DFT results

We ran r2SCAN on HSE06 geometries on a defect pair of Sn substituting for Si and C substituting for Si (SnSi–CSi) in α-quartz SiO2 (charge +1, spin 1/2, about C1 symmetry, nucleus: Si with 4 O at 1.61 to 1.62 Å, 4.16 Å from the atom with the most spin) and found that its local spin population from Voronoi analysis is 0.001 electrons. When Ru on Hf's site in HfSiO4 in I41/amd is calculated with r2SCAN with HSE06 band edges (remark: less sure for a partly filled d or f shell; the host's gap may be too narrow), the (+/2+) thermodynamic transition level above the valence band edge is 0.71 eV, the (+/2+) thermodynamic transition level below the conduction band edge is 6.54 eV, the (0/+) thermodynamic transition level above the valence band edge is 1.74 eV, the (0/+) thermodynamic transition level below the conduction band edge is 5.50 eV, the (-/0) thermodynamic transition level above the valence band edge is 2.95 eV and the (-/0) thermodynamic transition level below the conduction band edge is 4.30 eV. When a Ge vacancy near the interface of SiO2 on Si0.75Ge0.25(001) strained to Si (2.1 Å into the Si0.75Ge0.25 from interface 1, at a site bonded to 1 Ge + 3 Si, Fermi level at the VBM of Si0.75Ge0.25, against Ge) is calculated with HISS (remark: one site in one model; not converged with the cell's size; not checked against measurements), the formation energy for a defect charge of +2 is 2.58 eV. When D019 MoIr3 is calculated with RPBE (remark: not checked against measurements), the specific Sharvin conductance, (0001) plane is 0.759 ×10¹⁵ S/m², the specific Sharvin conductance, (10-10) plane is 0.749 ×10¹⁵ S/m², the specific Sharvin conductance, (11-20) plane is 0.745 ×10¹⁵ S/m², the specific Sharvin conductance, (10-11) plane is 0.842 ×10¹⁵ S/m² and the ballistic conductance per area, mean over all planes is 0.802 ×10¹⁵ S/m². We ran r2SCAN+rVV10 on rescaled r2SCAN geometries on a neutral Al-site vacancy (VAl) in TiAlN2 in No. 141 (after reconstruction, one Ti atom transferred from its own sublattice to the Al sublattice, pure aluminum as the reference for the removed Al) (remark: not checked against measurements) and found that its E_form is 1.09 eV. When an O atom (bonded to 3 In; 2.89 Å from the defect) at an O vacancy holding two H (charge 0; as two H on metals; the missing O was bonded to 2 In, 1 Ga and 1 Zn; nearest metals Ga at 2.2 Å, Zn at 2.2 Å, In at 2.2 Å, In at 2.3 Å and In at 3.6 Å) in amorphous indium gallium zinc oxide with an atomic ratio of In:Ga:Zn = 10:1:1 is calculated with DFT (r2SCAN) (remark: not checked against measurements; a learned potential made the glass; with the core hole its sign may differ), the initial-state contribution to the O 1s binding energy shift from the average over O atoms in the defect-free film is -0.32 eV and the initial-state oxygen 1s core-electron binding energy minus that of the same atom without the defect is -0.01 eV. When the aqueous cleavage of the Zn-O bond of Zn(OH)(H2O)2-OGa(OH)2(H2O) (a cluster model of an oxide of In, Ga, Zn or Sn, such as IGZO or ITO) by oxalic acid (3 additional explicit water molecules, 1 M etchant, pathway in which the metal first binds the incoming group) is calculated with ωB97M-V/SMD//B3LYP-D4 (remark: this method missed its lab check; includes the metal's uptake of water; the metal may hold too few waters; forms with a further bridge, which can be much lower, were left out), the relative electronic energy of the pre-reactive complex (separated reactants set to zero) is -122.4 kJ/mol, the Eel(TS1, Zn-O formation) − Eel(separated reactants) is -118.9 kJ/mol, the ΔE_elec of Int1 (incoming non-aqua ligand coordinated to the metal, bond not yet cleaved) relative to infinitely separated reactants is -132.6 kJ/mol, the electronic energy change from the separated reactants to the second transition state, in which a new Zn–O bond is formed is -122.3 kJ/mol, the ΔEel of INT2 vs. separated reactants (scissile bond intact, new non-aqua ligand on the metal) is -131.8 kJ/mol and the electronic energy of the third intermediate relative to the separated reactants (with the bond whole and a new group other than water on the metal) is -148.0 kJ/mol. When the reaction SiH3CH3(g) → SiH2CH3* + H* (dissociative adsorption) at the two atoms of one dimer (bare Si and bare Si) on otherwise Cl-covered Si(001)-2×1 (2.36 nm² cell) is calculated with RPBE//r2SCAN+rVV10 (remark: r2SCAN+rVV10 missed its lab check on barriers), the Ea (relative to the adsorbed state) is 0.31 eV, the TS energy vs. separated reactants is 0.18 eV and the reverse barrier height Eb,rev is 1.85 eV. We ran rev-vdW-DF2 on a vacancy of Sn beside a vacancy of S in free-standing monolayer 1T-SnS2 (remark: one charge is never the lowest in HSE06 (negative U); an unsure charge correction; such values missed their lab check) and found that its (2-/-) thermodynamic transition level above the valence band edge is 1.82 eV, its (2-/-) thermodynamic transition level below the conduction band edge is -0.34 eV and its vacuum-aligned ε(-1/-2) is -5.12 eV. When an isolated system of one neutral nitrogen atom and one neutral rubidium atom (lowest unrestricted SCF solution located) is calculated with scalar-relativistic ωB97M-V (remark: unlike r2SCAN's), the number of excess majority-spin electrons at a distance of 1.8 Å is 0.00. When the loss of one H atom from adsorbed CH2CHCHCH2O to the Ru(10-11) surface, leaving CH2CHCCH2O* and H* is calculated with r2SCAN+rVV10//rev-vdW-DF2 (remark: the same calculation in rev-vdW-DF2 missed its lab check), the activation energy from the adsorbed reactant is 0.15 eV. When ZrO2 + 6.25 at.% Sc (cation basis), orthorhombic Pbca, antipolar, with 1.56% of O sites empty to balance the dopant charge (in-plane lattice fixed to the polar phase's (111) plane at 0% biaxial strain, most stable orientation of this phase, one Zr30Sc2O63 special quasirandom structure) is calculated with HSE06 on r2SCAN+rVV10 geometries (remark: not checked against measurements), the energy relative to the polar orthorhombic Pca2_1 film is -4.0 meV per formula unit. When Mn on Si's site in 4H-SiC in P63mc (in its lowest form at each charge) is calculated with DFT (r2SCAN) (remark: not checked against measurements), the (0/+) thermodynamic transition level above the valence band edge is 0.98 eV, the dε(+1/0)/dP, referenced to the VBM is 10 meV/GPa and the pressure coefficient of the energy separation from the (+1/0) level up to the CBM is -8 meV/GPa. When a substrate-free ZrO2 film 6 cation layers thick, cut parallel to the (001) plane of the monoclinic P21/c crystal (1×2 surface cell, no adsorbates) is calculated with HSE06 on r2SCAN+rVV10 geometries (remark: not checked against measurements; the k-mesh can miss a band edge), the ionisation potential averaged over the two faces is 8.67 eV, the χ (mean of both faces) is 3.25 eV and the computed energy band gap (counting any surface states) is 5.42 eV. When La2RhIn8 in P4/mmm (r2SCAN structure) is calculated with r2SCAN + Boltzmann transport with a constant relaxation time (remark: this method missed its lab check on Hall coefficients for a constant mean free path; so anisotropic that a polycrystal's value can lie far from the mean), the ordinary RH (B ∥ a, B → 0, 295 K) is -2.05 ×10⁻¹⁰ m³/C, the ordinary weak-field Hall coefficient at 295 K with the field along the c axis (negative for electron-like carriers) is -4.65 ×10⁻¹⁰ m³/C and the 295 K ordinary Hall coeff. (low field, avg. over directions, − for electrons, + for holes) is -2.92 ×10⁻¹⁰ m³/C. When an O-site vacancy (VO) in cubic Y2O3 in No. 206 (total spin moment of 1 μB in the +1 charge state and 0 μB in the 0 charge state) is calculated with r2SCAN + one-dimensional multiphonon theory with HSE06 coupling (remark: other routes probably dominate; such values missed their lab check badly, and real capture can be far faster), the σn (direct multiphonon, 300 K, q = +1) is 6.3e-14 cm². We ran DFT (r2SCAN) on oxygen vacancy (V_O) in amorphous indium gallium zinc oxide with In:Ga:Zn = 3:1:2 (site-averaged, EF at the CBM, relative to ½O2) (remark: a learned potential made the glass; not checked against measurements) and found that its energy of formation for charge state +2 is 2.47 eV. We ran r2SCAN with semicore states on the 96 O atoms in low-density a-InGaZnO4 (ρ = 4.75 g/cm³) (pristine structure from quench run 2) (remark: such values missed their lab check; a learned potential made the glass) and found that its mean absolute ¹⁷O quadrupolar coupling constant C_Q over all sites is 4.35 MHz, its average absolute nuclear quadrupole coupling constant (C_Q) of ¹⁷O for the 73 sites with 3-fold metal coordination is 4.89 MHz and its average absolute nuclear quadrupole coupling constant (C_Q) of ¹⁷O for the 23 sites with 4-fold metal coordination is 2.65 MHz. We ran HISS on self-trapped holes (a peroxide at charge +2) in amorphous In-Ga-Zn oxide (In:Ga:Zn = 1:1:4) (mean over sites at the top of the valence band, Fermi level at the conduction band minimum, against the perfect film) (remark: a learned potential made the glass; not checked against measurements, and a related check on crystals missed) and found that its energy of formation for charge state +2 is 4.30 eV. We ran r2SCAN with HSE06 band edges on interstitial N in MgAl2O4 spinel in Fd-3m (remark: a lower state may be missing) and found that its ZPL for capture of a valence-band hole (initial charge state -1) is 3.82 eV, its Franck–Condon shift for hole capture at charge -1 is 1.52 eV, its mean phonon energy ħω for hole capture at q = -1 is 78 meV, its lower bound on the electron–phonon coupling strength (Huang–Rhys S) for hole capture at defect charge -1 is 19.4, its classical activation energy for non-radiative capture of a hole by the defect with charge -1 is 0.87 eV and its emission FWHM at 300 K for hole capture in charge state -1 is 0.85 eV. We ran rev-vdW-DF2 on the reaction Al(CH3CH(CH2)CH3)2* → Al(CH3CH(CH2)CH3)* + CH3CH(CH2)CH3* on Al/Rh-terminated RhAl(110) and found that its dTS(Al-C), breaking bond is 2.69 Å, its rigid-slab imaginary frequency at the first-order saddle point, given as a positive number is 117 1/cm, its Q_ads^TS (Bader, net) is 0.40 e and its ZPE difference between transition state and initial state is 0.00 eV. We ran optB88-vdW//r2SCAN+rVV10 on the reaction MoCl5 → MoCl4* + Cl* at a full inhibitor layer of acetylacetone (enol) (bound by Hacac → C5H7O2* + ½ H2; 2.7 per nm²) on bare Co(0001) surface (surface cell area 1.47 nm²) (remark: not checked against measurements; the top may be a constrained point on the way into the layer) and found that its apparent activation energy relative to the separated reactants is -1.00 eV. When Sn substituting for Al (SnAl) in AlSb (q = +1, defect density 1×10²⁰ cm⁻³, without phonon-carrier scattering) is calculated with r2SCAN + T-matrix and Boltzmann transport (remark: this method missed its lab check on dopants that give free carriers; the defect's scattering is probably a little low), the phonon thermal conductivity at 300 K with defect-induced force-constant changes but no mass difference is 51.6 W/m·K. We ran harmonic transition-state theory on optB88-vdW//rev-vdW-DF2 on the reaction SiH2N(C(CH3)(NCH3))(CH3)* → SiHN(C(CH3)(NCH3))(CH3)* + H* on Sc/Si-terminated ScSi(010) (axes c < a < b) (remark: the same calculation in rev-vdW-DF2 missed its lab check on barriers; the program warned about an electronic state; no saddle, as the path falls straight to the products) and found that its log10(k1/s⁻¹), forward step, T = 200 °C is 7.4, its log10(k1/s⁻¹), forward step, T = 300 °C is 8.3, its log10(k1/s⁻¹), forward step, T = 400 °C is 8.9 and its base-10 logarithm of the per-site reverse rate constant in s⁻¹ at 300 °C and unit coverages is 6.2.